DFT results

NbRu2IrO8 (space group Cmm2), [001] axis strained uniaxially by -1%
functional: LDA
D(E) averaged from about 0.4 eV below to about 0.4 eV above EF: 0.484 states/eV per atom
strain energy: 0.802 meV per atom
σ (uniaxial, tension positive): -2.193 GPa

TaNiSi2 (space group Pmm2)
functional: GGA-PBEsol
D(E) averaged from about 0.4 eV below to about 0.4 eV above EF: 0.419 states/eV per atom

MnFePtPd (space group Pmmm), at a pressure of 10 GPa
functional: GGA-PBE
D(E) averaged from about 0.4 eV below to about 0.4 eV above EF: 0.783 states/eV per atom
maximum atom-resolved spin moment: 3.214 μ_B

MoSnS3Se (space group P3m1)
functional: vdW-DF-C09
D(E) averaged from about 0.4 eV below to about 0.4 eV above EF: 0.186 states/eV per atom

Nb3MoO8 (space group C222)
functional: GGA-PBEsol
D(E) averaged from about 0.4 eV below to about 0.4 eV above EF: 0.171 states/eV per atom

WCrO6 (space group P4/nmm)
functional: LDA
D(E) averaged from about 0.4 eV below to about 0.4 eV above EF: 0.127 states/eV per atom

In6GaP5As2 (space group I4mm), ε_biax = +0.8% in the (001) plane
functional: r²SCAN
remark: doubtful: the average over energy may be far from the value at the Fermi level itself, and can even change the other way
D(E) averaged from about 0.4 eV below to about 0.4 eV above EF: 0.415 states/eV per atom

Ti5Ga4 (space group P6_3/mcm), ε_biax = -0.8% in the (0001) plane
functional: r²SCAN
D(E) averaged from about 0.4 eV below to about 0.4 eV above EF: 0.976 states/eV per atom
strain energy: 1.778 meV per atom
avg. in-plane stress (+ = tension): -2.382 GPa